Calculated properties

r2SCAN+U predicts that elpasolite Rb2NaCrF6 (remark: without LO-TO splitting) has a highest Γ-point phonon frequency of 536 cm⁻¹.
r2SCAN+rVV10 gives BaInAlTe4 (P4/nbm) a calculated Eg^dir of 1.44 eV and a calculated Eg^SOC of 1.04 eV.
r2SCAN predicts that Ba3SrMg2Si4O14 (Cm) (remark: signs depend on the cell's orientation) has an electronic contribution to the electro-optic coefficient r11 of 0.09 pm/V, an electronic contribution to the electro-optic coefficient r42 of 0.07 pm/V, an electronic contribution to the electro-optic coefficient r21 of -0.11 pm/V, an electronic contribution to the electro-optic coefficient r51 of -0.06 pm/V, an electronic contribution to the electro-optic coefficient r23 of 0.07 pm/V and an electronic contribution to the electro-optic coefficient r62 of -0.11 pm/V.
r2SCAN predicts that inverse perovskite Ca3SnO has a specific heat capacity at 300 K of 0.460 J/g·K.